## Ga2V3O8 (space group Cmce), (010) surface, ending in O over V
DFT (r2SCAN) results
sphere-integrated magnetic moment of the topmost vanadium atoms: 0.69 Bohr magnetons

## CuEuIn4 (space group Cmcm), (1 1 2)-oriented surface, outermost layer In, subsurface Cu
DFT (r2SCAN) results
sphere-integrated magnetic moment of the topmost europium atoms: 6.90 Bohr magnetons

## CaMnSn (space group P4/nmm), (1 0 0)-oriented surface, outermost layer half a plane of CaMnSn, subsurface CaMnSn
DFT (r2SCAN) results
sphere-integrated magnetic moment of the topmost manganese atoms: 3.93 Bohr magnetons

## Mn2O8Sn3 (space group C2/m), (3 1 -1)-oriented surface, outermost layer O, subsurface SnO2
r2SCAN+U results
sphere-integrated magnetic moment of the topmost manganese atoms: 4.11 Bohr magnetons

## BaMn4O8 (space group I4/m), (1 2 1)-oriented surface, outermost layer 3 O, subsurface Mn
DFT (r2SCAN) results
sphere-integrated magnetic moment of the topmost manganese atoms: 3.08 Bohr magnetons

## BaCuO2 (space group Cmcm), (010) surface, ending in Ba over 2 O
DFT (r2SCAN) results
sphere-integrated magnetic moment of the topmost copper atoms: 0.57 Bohr magnetons

## CaTi2O4 (space group Cmcm), (130) surface, ending in CaO over 2 O
r2SCAN+U results
sphere-integrated magnetic moment of the topmost titanium atoms: 0.64 Bohr magnetons

## CoF4Li (space group P21/c), (1 1 -1)-oriented surface, outermost layer F, subsurface LiCoF2
r2SCAN+U results
sphere-integrated magnetic moment of the topmost cobalt atoms: 3.03 Bohr magnetons

## alpha-Co2O4Si, (1 0 0)-oriented surface, outermost layer Co, subsurface 2 O
r2SCAN+U results
sphere-integrated magnetic moment of the topmost cobalt atoms: 2.40 Bohr magnetons

## Ba3Fe2O6 (space group I4/mmm), (0 0 1)-oriented surface, outermost layer O, subsurface Ba
r2SCAN+U results
sphere-integrated magnetic moment of the topmost iron atoms: 3.69 Bohr magnetons

## AgPdF6 (space group P-1), (001) surface, ending in half a plane of Ag over 3 F
DFT (r2SCAN) results
sphere-integrated magnetic moment of the topmost silver atoms: 0.52 Bohr magnetons

## Ca2InO6Rh (space group P21/c), (0 1 0)-oriented surface, outermost layer O, subsurface O and Ca
DFT (r2SCAN) results
sphere-integrated magnetic moment of the topmost rhodium atoms: 0.79 Bohr magnetons

## CoF4Rb2 (space group I4/mmm), (1 1 4)-oriented surface, outermost layer RbF, subsurface half a plane of F and Co
r2SCAN+U results
sphere-integrated magnetic moment of the topmost cobalt atoms: 2.54 Bohr magnetons

## L21 Co2GaV, (1 1 0)-oriented surface, outermost layer Co2GaV, subsurface Co2GaV
DFT (r2SCAN) results
sphere-integrated magnetic moment of the topmost cobalt atoms: 1.13 Bohr magnetons

## GdIn2Rh (space group Cmcm), (0 0 1)-oriented surface, outermost layer In, subsurface GdRh
DFT (r2SCAN) results
sphere-integrated magnetic moment of the topmost gadolinium atoms: 7.08 Bohr magnetons

## BaCuF4 (space group Cmc21), (1 1 0)-oriented surface, outermost layer F, subsurface Ba
DFT (r2SCAN) results
sphere-integrated magnetic moment of the topmost copper atoms: 0.73 Bohr magnetons

## As3EuNi5 (space group Cmcm), (0 1 0)-oriented surface, outermost layer 2 Ni, subsurface Eu
DFT (r2SCAN) results
sphere-integrated magnetic moment of the topmost europium atoms: 6.78 Bohr magnetons

## EuRu2Ge2 (space group I4/mmm), (101) surface, ending in half a plane of Eu over Ru
DFT (r2SCAN) results
sphere-integrated magnetic moment of the topmost europium atoms: 6.84 Bohr magnetons

## FeMnSc (space group Imma), (0 1 1)-oriented surface, outermost layer half a plane of Fe, subsurface Sc
DFT (r2SCAN) results
sphere-integrated magnetic moment of the topmost iron atoms: 2.75 Bohr magnetons

## AgPd3Pt2 (space group P4/mmm), (1 0 1)-oriented surface, outermost layer Pd (out of PdPt), subsurface Pt (out of PdPt) and PdAg
DFT (r2SCAN) results
sphere-integrated magnetic moment of the topmost palladium atoms: 0.09 Bohr magnetons

## F6NbRb2 (space group P-3m1), (0001)-oriented surface, outermost layer Rb, subsurface 3 F
DFT (r2SCAN) results
sphere-integrated magnetic moment of the topmost niobium atoms: 0.48 Bohr magnetons

## Co8Zn (space group I4/mmm), (1 0 0)-oriented surface, outermost layer half a plane of Co2Zn, subsurface 3 Co
DFT (r2SCAN) results
sphere-integrated magnetic moment of the topmost cobalt atoms: 2.00 Bohr magnetons

## Cr2GeS4 (space group Fd-3m), (1 1 1)-oriented surface, outermost layer half a plane of Cr, subsurface Ge
DFT (r2SCAN) results
sphere-integrated magnetic moment of the topmost chromium atoms: 3.32 Bohr magnetons

## Co5NiS8 (space group F-43m), (1 0 0)-oriented surface, outermost layer half a plane of Ni, subsurface 2 S
DFT (r2SCAN) results
sphere-integrated magnetic moment of the topmost nickel atoms: 0.51 Bohr magnetons
sphere-integrated magnetic moment of the topmost cobalt atoms: 0.03 Bohr magnetons